Calculated properties

HfI$_{4}$ adsorbed on OH-terminated amorphous SiO$_{2}$ (4.1 OH nm⁻²), 0.69 intact molecules per nm²; HSE06-D3//r2SCAN+rVV10 (remark: the same calculation in r2SCAN+rVV10 missed its lab check; one small patch, and a learned potential made the glass; the surface is metastable, as it has a lower form); adsorption energy (negative if bound): -1.65 eV